DFT results

crystal, case, method, remark, principal ¹¹⁹Sn hyperfine value (smallest in size) [MHz], principal ¹¹⁹Sn hyperfine value (middle in size) [MHz], principal ¹¹⁹Sn hyperfine value (largest in size) [MHz]
cassiterite (tin(IV) oxide), "N–Ga defect pair (N_O–Ga_Sn), charge -1, spin 1/2, about C2v symmetry, nucleus: Sn with 5 O at 2.07 to 2.09 Å and 1 N at 2.11 Å, 2.11 Å from the atom with the most spin, mean of 2 alike", HSE06 hybrid DFT, the isotropic part lacks core polarization, 424, 428, 459